Crystal, Method, Remark, Highest occupied state energy referenced to the bulk valence-band maximum [eV], Lowest unoccupied state relative to the bulk CB minimum [eV]
Σ61 (650)[001] symmetric tilt grain boundary in diamond-cubic Si, DFT-r2SCAN, "from thin grains and few k-points, so it can be tenths of an eV off; may depend on the cell's size", 0.11, -0.04
(221) twin plane in monoclinic HfO2, DFT-r2SCAN, "from thin grains and few k-points, so it can be tenths of an eV off; the two grains' band edges are offset, which narrows the gap", -0.02, -0.06
Σ5 (430)/(100)[001] asymmetric tilt grain boundary in rock-salt MgO, DFT-PBEsol, "from thin grains and few k-points, so it can be tenths of an eV off", -0.01, -1.11
(210) twin plane in monoclinic ZrO2, DFT-r2SCAN, "from thin grains and few k-points, so it can be tenths of an eV off; the two grains' band edges are offset, which narrows the gap", -0.03, -0.01
Σ17 (410)[001] symmetric tilt grain boundary in rutile SnO2, DFT-PBEsol, "from thin grains and few k-points, so it can be tenths of an eV off; the two grains' band edges are offset, which narrows the gap; a lower structure may exist; may depend on the cell's size", 0.06, 0.12
Σ5 (430)/(100)[001] asymmetric tilt grain boundary in diamond-cubic Ge, DFT-r2SCAN, "from thin grains and few k-points, so it can be tenths of an eV off; the two grains' band edges are offset, which narrows the gap", -0.17, 0.23
Σ5 (310)[001] symmetric tilt grain boundary in rutile TiO2, DFT-PBEsol, "from thin grains and few k-points, so it can be tenths of an eV off; may depend on the cell's size", -0.11, 0.06
Σ3 (111)[1-10] symmetric tilt grain boundary in diamond-cubic C, DFT-r2SCAN, "from thin grains and few k-points, so it can be tenths of an eV off", 0.05, 0.25
(101) interface between twin-related β-Ga2O3 domains, DFT-r2SCAN, "from thin grains and few k-points, so it can be tenths of an eV off", 0.05, -0.06